DFT results

h-boron nitride, pair made of a boron-on-nitrogen antisite defect and a boron-on-nitrogen antisite defect, at the measured lattice, charge +1, spin 1/2, about Cs symmetry, nucleus: B with 2 N at 1.44 to 1.45 Å and 1 B at 1.79 Å, 1.79 Å from the atom with the most spin, mean of 2 alike by HSE06 => ¹¹B quadrupolar coupling constant C_Q 3.55 MHz, electric field gradient asymmetry parameter 0.42, integrated spin magnetization in the atom's Voronoi volume 0.006 electrons, net s-electron spin within the atom's projector augmented-wave sphere -0.002 electrons, PAW-sphere p spin population of the atom -0.003 electrons